Computed values

With r²SCAN+rVV10, we obtain for the rubidium gadolinium mercury selenide RbGdHgSe<sub>3</sub> [Cmcm, orthorhombic] a Rb 4p electron count per atom (filled states) of 6.0, a rubidium 4p band centre (filled states only, valence band top at zero) of -10.59 eV, a Gd 5d electron count per atom (filled states) of 1.9, a Gd 4f electron count per atom (filled states) of 7.1, a gadolinium 4f band centre (filled states only, valence band top at zero) of -4.61 eV and a Hg 5d electron count per atom (filled states) of 9.9.
With r²SCAN+rVV10, we obtain for tetragonal RuCs₂Cl₅F [I4mm] a F 2p electron count per atom (filled states) of 5.5 and a fluorine 2p band centre (filled states only, valence band top at zero) of -4.56 eV.
With r²SCAN+U, we obtain for SrEuVO2Br2 [I4mm] an O 2p electron count per atom (filled states) of 5.1, an oxygen 2p band centre (filled states only, valence band top at zero) of -4.91 eV, a Br 4p electron count per atom (filled states) of 5.5 and a bromine 4p band centre (filled states only, valence band top at zero) of -5.90 eV.
With r²SCAN+rVV10, we obtain for Ba3Al2Sb4 [Pnma] a Ba 5p electron count per atom (filled states) of 6.0, a barium 5p band centre (filled states only, valence band top at zero) of -13.80 eV, an Al 3p electron count per atom (filled states) of 2.0, a Sb 5s electron count per atom (filled states) of 1.6, an antimony 5s band centre (filled states only, valence band top at zero) of -8.71 eV and a Sb 5p electron count per atom (filled states) of 4.3.
With r²SCAN+rVV10, we obtain for C<sub>18</sub>H<sub>12</sub>N<sub>2</sub>O [Pc, monoclinic] a C 2p electron count per atom (filled states) of 2.7, a carbon 2p band centre (filled states only, valence band top at zero) of -4.90 eV, a H 1s electron count per atom (filled states) of 0.7, a hydrogen 1s band centre (filled states only, valence band top at zero) of -5.81 eV, an O 2p electron count per atom (filled states) of 4.6 and an oxygen 2p band centre (filled states only, valence band top at zero) of -3.18 eV.
With r²SCAN, we obtain for intermetallic La<sub>6</sub>Zn<sub>2</sub>Al [Immm, orthorhombic] a La 5d electron count per atom (filled states) of 2.4, an occupied La 5d band centre relative to E<sub>F</sub> of -1.15 eV, a La 4f electron count per atom (filled states) of 0.1, an occupied La 4f band centre relative to E<sub>F</sub> of -0.75 eV, a Zn 3d electron count per atom (filled states) of 9.9 and an occupied Zn 3d band centre relative to E<sub>F</sub> of -7.21 eV.
Calculations on Tl<sub>5</sub>AtBr<sub>8</sub> [I-4, tetragonal] with r²SCAN+rVV10 yield a Tl 6s electron count per atom (filled states) of 1.9, a thallium 6s band centre (filled states only, valence band top at zero) of -3.60 eV, a Tl 6p electron count per atom (filled states) of 0.9, an At 6p electron count per atom (filled states) of 4.0, a Br 4p electron count per atom (filled states) of 5.3 and a bromine 4p band centre (filled states only, valence band top at zero) of -1.93 eV.
With r²SCAN+rVV10, we obtain for the francium potassium arsenide FrK<sub>2</sub>As [Fm-3m, cubic] a K 3p electron count per atom (filled states) of 6.0, a potassium 3p band centre (filled states only, valence band top at zero) of -15.02 eV, an As 4s electron count per atom (filled states) of 1.8, an arsenic 4s band centre (filled states only, valence band top at zero) of -8.37 eV, an As 4p electron count per atom (filled states) of 4.8 and an arsenic 4p band centre (filled states only, valence band top at zero) of -0.38 eV.
Calculations on Li<sub>4</sub>Fe<sub>5</sub>Sb<sub>3</sub>O<sub>16</sub> [Cm, monoclinic] with r²SCAN+U yield an O 2p electron count per atom (filled states) of 5.1 and an oxygen 2p band centre (filled states only, valence band top at zero) of -4.29 eV.
With r²SCAN, we obtain for Gd<sub>3</sub>IrGa<sub>2</sub>AlGe<sub>2</sub> [Amm2, orthorhombic] a Ga 4s electron count per atom (filled states) of 1.1, an occupied Ga 4s band centre relative to E<sub>F</sub> of -7.09 eV, a Ga 4p electron count per atom (filled states) of 2.1, an occupied Ga 4p band centre relative to E<sub>F</sub> of -3.62 eV, an Al 3p electron count per atom (filled states) of 2.0 and an occupied Al 3p band centre relative to E<sub>F</sub> of -3.82 eV.
Calculations on BaSrLaWO<sub>6</sub> [P222, orthorhombic] with r²SCAN+U yield a W 5d electron count per atom (filled states) of 3.2, a tungsten 5d band centre (filled states only, valence band top at zero) of -5.22 eV, an O 2p electron count per atom (filled states) of 5.0 and an oxygen 2p band centre (filled states only, valence band top at zero) of -4.00 eV.
With r²SCAN+U, we obtain for the bismuth nickel platinum oxide BiNiPtO<sub>6</sub> [P4<sub>2</sub>nm, tetragonal] a Bi 6s electron count per atom (filled states) of 1.1, a bismuth 6s band centre (filled states only, valence band top at zero) of -9.46 eV, a Bi 6p electron count per atom (filled states) of 1.1, a bismuth 6p band centre (filled states only, valence band top at zero) of -4.89 eV, a Ni 3d electron count per atom (filled states) of 8.1 and a nickel 3d band centre (filled states only, valence band top at zero) of -2.93 eV.
Calculations on manganese diphosphide [Pnnm, orthorhombic] with r²SCAN yield a Mn 3d electron count per atom (filled states) of 5.9, an occupied Mn 3d band centre relative to E<sub>F</sub> of -2.28 eV, a P 3p electron count per atom (filled states) of 3.5 and an occupied P 3p band centre relative to E<sub>F</sub> of -4.06 eV.
Calculations on intermetallic Ba<sub>2</sub>NiIrGa<sub>6</sub> [R-3m, rhombohedral] with r²SCAN yield a Ba 5p electron count per atom (filled states) of 5.9, an occupied Ba 5p band centre relative to E<sub>F</sub> of -13.95 eV, a Ni 3d electron count per atom (filled states) of 8.9, an occupied Ni 3d band centre relative to E<sub>F</sub> of -2.37 eV, an Ir 5d electron count per atom (filled states) of 8.1 and an occupied Ir 5d band centre relative to E<sub>F</sub> of -3.29 eV.
Calculations on C<sub>14</sub>H<sub>11</sub>ClN<sub>4</sub>O<sub>2</sub>S [P-1, triclinic] with r²SCAN+rVV10 yield a C 2p electron count per atom (filled states) of 2.7, a carbon 2p band centre (filled states only, valence band top at zero) of -5.25 eV, a H 1s electron count per atom (filled states) of 0.6, a hydrogen 1s band centre (filled states only, valence band top at zero) of -6.49 eV, an O 2p electron count per atom (filled states) of 4.8 and an oxygen 2p band centre (filled states only, valence band top at zero) of -4.24 eV.
Calculations on caesium silver antimony iodide [Fm-3m, cubic] with r²SCAN+rVV10 yield a Cs 5p electron count per atom (filled states) of 6.0, a cesium 5p band centre (filled states only, valence band top at zero) of -8.39 eV, an Ag 4d electron count per atom (filled states) of 9.8, a silver 4d band centre (filled states only, valence band top at zero) of -3.81 eV, a Sb 5s electron count per atom (filled states) of 2.0 and an antimony 5s band centre (filled states only, valence band top at zero) of -8.82 eV.